Computed values

compound; space group; case; method; remark; result; experiment
VAlO3; P21/m; (100) surface, 9.8 Å film; PBEsol; not the ground state; WF 4.60 eV; -
(110)-oriented WPd8 surface; I4/mmm; film 5.8 angstroms in thickness; PBEsol; -; WF 4.93 eV; -
(10-10)-oriented wurtzite CdSe surface; P63mc; film 3.7 angstroms in thickness; r2SCAN; -; E_vac − E_CBM 3.71 eV; CdSe (wurtzite, P63mc): electron affinity 4.95 eV (300 K)
Ba8IrO2; P-1; neutral vacancy on the Ba sublattice (9-fold site), calculated in a cell of 33 atoms; r²SCAN+D3(BJ)-ATM; doubtful: the average over energy may be far from the value at the Fermi level itself, and can even change the other way; mean density of states in a window of roughly ±0.4 eV centred on E_F 0.826 states/eV per atom; -
VNbO4; C2/m; (001) surface, 18.7 Å film; AM05; -; calculated energy band gap 0.00 eV; -
CaSn2O3; Pnma; sheet, 1 layer; r²SCAN+D3(BJ); -; formation energy from the elements -1.96 eV per atom; -
(11-20)-oriented MgZn2O3 surface; P-3m1; film 7.5 angstroms in thickness; OFR2; doubtful: it includes the strain energy of another functional's geometry; E_surf 1.89 J/m2; -
Pt2AgTe3; P-3m1; -; r²SCAN-L; -; mean density of states in a window of roughly ±0.4 eV centred on E_F 0.311 states/eV per atom; -